Simulation summary

WMoS3Te in Cm by PET-MAD-S 1.6+D3(BJ) (machine-learned potential) → lowest q = 0 optical phonon frequency ν<sub>opt</sub> (minus sign if imaginary) 108.9 cm-1
BaNiAuP in P4/nmm by DFT-PBEsol → lowest q = 0 optical phonon frequency ν<sub>opt</sub> (minus sign if imaginary) 30.53 cm-1
RhPd<sub>4</sub>Ni<sub>4</sub> in I4/mmm by MACE-MPA-0 (machine-learned potential) → lowest q = 0 optical phonon frequency ν<sub>opt</sub> (minus sign if imaginary) 96.89 cm-1
Ag<sub>8</sub>Cu in R-3 by MEAM (force field) → lowest q = 0 optical phonon frequency ν<sub>opt</sub> (minus sign if imaginary) 63.01 cm-1
AuBi2F12 in P-1 by rVV10 → lowest q = 0 optical phonon frequency ν<sub>opt</sub> (minus sign if imaginary) 35.99 cm-1
CaPt6B2 in P6/mmm by PET-OMat-S (machine-learned potential) → lowest q = 0 optical phonon frequency ν<sub>opt</sub> (minus sign if imaginary) 75.03 cm-1
Ti<sub>4</sub>Rh<sub>5</sub>Al in P4/mmm by PET-OMAD-S (machine-learned potential) → lowest q = 0 optical phonon frequency ν<sub>opt</sub> (minus sign if imaginary) 52.22 cm-1
cobalt phosphosulfide in Pca2<sub>1</sub> by DFT (r2SCAN) → lowest q = 0 optical phonon frequency ν<sub>opt</sub> (minus sign if imaginary) 206.6 cm-1
Sc<sub>5</sub>MoN<sub>6</sub> in C2/m by PET-OMat-S (machine-learned potential) → lowest q = 0 optical phonon frequency ν<sub>opt</sub> (minus sign if imaginary) 174.1 cm-1
Zr2Ni3CuGa2 in P3m1 by DFT-PBEsol → lowest q = 0 optical phonon frequency ν<sub>opt</sub> (minus sign if imaginary) 107.6 cm-1
Ba4Sr2Ca3 in C2/m by DFT-PBEsol → lowest q = 0 optical phonon frequency ν<sub>opt</sub> (minus sign if imaginary) 20.02 cm-1
Nb<sub>2</sub>VMo in F-43m by DFT-PBEsol → lowest q = 0 optical phonon frequency ν<sub>opt</sub> (minus sign if imaginary) 198.9 cm-1
Ni<sub>2</sub>CuAl<sub>5</sub> in R3m by EAM (force field) (remark: doubtful: it relaxed to a cell whose proportions differ from the given one's by over 8%) → lowest q = 0 optical phonon frequency ν<sub>opt</sub> (minus sign if imaginary) 42.58 cm-1
MgAu<sub>4</sub>CuAl<sub>2</sub> in R-3m by PET-OMAD-S (machine-learned potential) → lowest q = 0 optical phonon frequency ν<sub>opt</sub> (minus sign if imaginary) 36.96 cm-1
NbV<sub>4</sub>Pt<sub>5</sub> in P4/mmm by DFT-PBEsol → lowest q = 0 optical phonon frequency ν<sub>opt</sub> (minus sign if imaginary) 53.14 cm-1
ordered Cd<sub>0.5</sub>Hg<sub>0.5</sub>S<sub>0.5</sub>Se<sub>0.5</sub> in Pmn2<sub>1</sub> by DFT-PBEsol → lowest q = 0 optical phonon frequency ν<sub>opt</sub> (minus sign if imaginary) 25.17 cm-1
Pt<sub>4</sub>AgCu<sub>5</sub> in P4/mmm by DFT-PBEsol → lowest q = 0 optical phonon frequency ν<sub>opt</sub> (minus sign if imaginary) 42.83 cm-1
Sc2AsSe in R-3m by MACE-MPA-0 (machine-learned potential) → lowest q = 0 optical phonon frequency ν<sub>opt</sub> (minus sign if imaginary) 136.1 cm-1
VCu2 in P6/mmm by DFT-PBEsol → lowest q = 0 optical phonon frequency ν<sub>opt</sub> (minus sign if imaginary) 78.92 cm-1
ordered Mg<sub>0.2</sub>Zn<sub>0.8</sub>S<sub>0.6</sub>Te<sub>0.4</sub> in R3m by DFT-PBEsol → lowest q = 0 optical phonon frequency ν<sub>opt</sub> (minus sign if imaginary) 23.39 cm-1
CaZn<sub>2</sub>Bi<sub>2</sub> in P-3m1 by DFT-PBEsol → lowest q = 0 optical phonon frequency ν<sub>opt</sub> (minus sign if imaginary) 27.35 cm-1
Co<sub>2</sub>Zn<sub>2</sub>Ga in P4/mbm by DFT-PBEsol → lowest q = 0 optical phonon frequency ν<sub>opt</sub> (minus sign if imaginary) 86.88 cm-1
YNi<sub>2</sub>Al<sub>2</sub> in I4/mmm by DFT-PBEsol → lowest q = 0 optical phonon frequency ν<sub>opt</sub> (minus sign if imaginary) 138.7 cm-1
Mg<sub>2</sub>B in P-3m1 by PET-MAD-S 1.6 (machine-learned potential) → lowest q = 0 optical phonon frequency ν<sub>opt</sub> (minus sign if imaginary) 69.06 cm-1
Y2CI2 in R-3m by rVV10 → lowest q = 0 optical phonon frequency ν<sub>opt</sub> (minus sign if imaginary) 56.66 cm-1
Sc<sub>3</sub>Ta<sub>2</sub>NbC<sub>6</sub> in C2/m by DFT-PBEsol → lowest q = 0 optical phonon frequency ν<sub>opt</sub> (minus sign if imaginary) 148.4 cm-1
Pd6InBi2 in P-62m by DFT-PBEsol → lowest q = 0 optical phonon frequency ν<sub>opt</sub> (minus sign if imaginary) 37.98 cm-1
PbVAsO<sub>6</sub> in P312 by SevenNet-0 (machine-learned potential) → lowest q = 0 optical phonon frequency ν<sub>opt</sub> (minus sign if imaginary) 53.53 cm-1
TaNbN in P-3m1 by MACE-MPA-0 (machine-learned potential) → lowest q = 0 optical phonon frequency ν<sub>opt</sub> (minus sign if imaginary) 35.02 cm-1
CoAg<sub>3</sub>Al<sub>3</sub> in R3m by DFT-PBEsol → lowest q = 0 optical phonon frequency ν<sub>opt</sub> (minus sign if imaginary) 43.25 cm-1
PdNiCuIn2 in P3m1 by DFT-PBEsol → lowest q = 0 optical phonon frequency ν<sub>opt</sub> (minus sign if imaginary) 70.57 cm-1
MgZn<sub>2</sub>P<sub>2</sub> in P-3m1 by DFT-PBEsol → lowest q = 0 optical phonon frequency ν<sub>opt</sub> (minus sign if imaginary) 97.04 cm-1